Computed values

compound	case	theory	remark	segregation energy from the film's middle (negative if favorable) [eV per La]
a free-standing (101) film of 6 cation layers cut from tetragonal (P42/nmc) ZrO2	indexed on a 3.6 × 3.6 × 5.2 Å cell, with 2 H2O taken up on each face, doped with 1 La for Zr and 1 interstitial H per 45 Å² cell, dopants in the second cation layer	LDA on r2SCAN+rVV10 geometries	the same calculation in r2SCAN+rVV10 missed its lab check	-0.782
vacuum-separated HfO2 (010) slab containing 6 cation planes and constructed from the non-centrosymmetric orthorhombic structure (space group Pca2_1)	polar axis c, 2×1 cell, bare, doped with 2 La for Hf and 1 O vacancy per 53 Å² cell, dopants in the outermost cation layer at the face with the higher vacuum level before doping	PBEsol on r2SCAN+rVV10 geometries	the same calculation in r2SCAN+rVV10 missed its lab check; includes a lasting rearrangement of the host; includes the doped film's leaving its phase with the dopants in the middle	-0.238